{"compound": "MgMoF5", "space_group": "C2/c", "system": "Sc substituting for Mg, 1 in 4", "method": "PBEsol", "remark": "not the ground state", "total spin magnetic moment of the cell [μB]": 11, "maximum local spin moment [μB]": 1.723}
{"compound": "monoclinic Nb₃VS₁₀", "space_group": "#6", "method": "HSE06+D3", "computed Eg [eV]": 1.43}
{"compound": "monoclinic La₃BiIn₄O₁₂", "space_group": "#6", "method": "SevenNet-0 (machine-learned potential)", "polycrystalline shear wave velocity [km s⁻¹]": 2.518, "Debye temperature (elastic) [K]": 345.9}
{"compound": "tetragonal YSc₂Rh₃", "space_group": "#123", "system": "neutral Rh antisite on the Y site (RhY), supercell of 24 atoms", "method": "PBEsol", "electronic density of states near the Fermi level (within about 0.4 eV) [states/eV per atom]": 0.576}